crystal; symmetry; method; calculated minimum direct band gap with spin-orbit coupling [eV]
orthorhombic LiSb3O4I2; Amm2; r²SCAN; 1.89
trigonal RaGaAlO4; P321; r²SCAN; 3.92
KNbI3Cl3; R3m; r²SCAN+rVV10; 0.67
K3Zn2SnF9; P-3m1; r²SCAN; 3.85
trigonal TlAgCeF6; P-31c; r²SCAN; 0.98
orthorhombic LiLaPaN3; Cmcm; r²SCAN; 1.64
tetragonal ScHfTaO6; P42nm; r²SCAN; 3.98
PbIn2I6; R3; r²SCAN+rVV10; 1.28
monoclinic Rb2Hg3Sn2S8; P21/c; r²SCAN+rVV10; 2.10
Sc3Cu3Sb4; I-43d; r²SCAN; 0.35
Cs2HgCdF6; Fm-3m; r²SCAN; 2.38
orthorhombic HgCdGeO4; Cmcm; r²SCAN; 1.36
monoclinic CaSn(PO4)2; C2/c; r²SCAN; 4.67
monoclinic CsRbSiTeSeS; C2/m; r²SCAN+rVV10; 2.42
trigonal Hg3SnTe2F6; P-3m1; r²SCAN+rVV10; 2.92
monoclinic Cs2Sb4O11; C2/m; r²SCAN; 2.76